Crystal, Symmetry, Functional, Remark, Result
Ga (gallium), "Cmcm, No. 63", r2SCAN, -, % change in a per 1% change in cell volume 0.32; axial strain εb (%) at a volume strain of 1% 0.24; Δc/c (%) per 1% ΔV/V 0.44
wurtzite InAs, P63mc, r2SCAN+rVV10, -, % change in a per 1% change in cell volume 0.34; Δc/c (%) per 1% ΔV/V 0.32
Ti5Si3 (pentatitanium trisilicide), "P6_3/mcm, No. 193", r2SCAN, -, % change in a per 1% change in cell volume 0.30; Δc/c (%) per 1% ΔV/V 0.40
t-hafnium oxide, -, r2SCAN, -, % change in a per 1% change in cell volume 0.24; Δc/c (%) per 1% ΔV/V 0.51
VCr2Ga, "Ama2, No. 40", r2SCAN, -, % change in a per 1% change in cell volume 0.32; axial strain εb (%) at a volume strain of 1% 0.34; Δc/c (%) per 1% ΔV/V 0.33
BaZrN2, "P4/nmm, No. 129", r2SCAN, -, % change in a per 1% change in cell volume 0.24; Δc/c (%) per 1% ΔV/V 0.51
RuPS, P21/c, r2SCAN, -, % change in a per 1% change in cell volume 0.35; axial strain εb (%) at a volume strain of 1% 0.30; Δc/c (%) per 1% ΔV/V 0.33
chalcopyrite magnesium germanium arsenide, -, r2SCAN, -, % change in a per 1% change in cell volume 0.28; Δc/c (%) per 1% ΔV/V 0.43
BaMnS2, "Cmcm, No. 63", r2SCAN+rVV10, -, % change in a per 1% change in cell volume 0.25; axial strain εb (%) at a volume strain of 1% 0.23; Δc/c (%) per 1% ΔV/V 0.52
Ti5AlSb2, "I4/mcm, No. 140", r2SCAN, -, % change in a per 1% change in cell volume 0.30; Δc/c (%) per 1% ΔV/V 0.40
In2TeSe2, I41md, r2SCAN+rVV10, -, % change in a per 1% change in cell volume 0.30; Δc/c (%) per 1% ΔV/V 0.41
SrGaSn, "P6_3/mmc, No. 194", r2SCAN, -, % change in a per 1% change in cell volume 0.21; Δc/c (%) per 1% ΔV/V 0.58
Ga2GeSe, "I-42d, No. 122", r2SCAN, -, % change in a per 1% change in cell volume 0.34; Δc/c (%) per 1% ΔV/V 0.32
zeta-dimanganese nitride, "Pbcn, No. 60", r2SCAN, "In frozen waves, with the same functional and other k-points, the mode nearest to the one at 492 cm⁻¹ lies at 472, so that frequency is doubtful; In frozen waves, with the same functional and other k-points, the mode nearest to the one at 493 cm⁻¹ lies at 472, so that frequency is doubtful; In frozen waves, with the same functional and other k-points, the mode nearest to the one at 504 cm⁻¹ lies at 472, so that frequency is doubtful; In frozen waves, with the same functional and other k-points, the mode nearest to the one at 513 cm⁻¹ lies at 538, so that frequency is doubtful", % change in a per 1% change in cell volume 0.34; axial strain εb (%) at a volume strain of 1% 0.30; Δc/c (%) per 1% ΔV/V 0.36
YOs2Si2, I4/mmm, r2SCAN, -, % change in a per 1% change in cell volume 0.31; Δc/c (%) per 1% ΔV/V 0.37
TaTe4 (tantalum tetratelluride), "P4/mcc, No. 124", r2SCAN+rVV10, -, % change in a per 1% change in cell volume 0.34; Δc/c (%) per 1% ΔV/V 0.32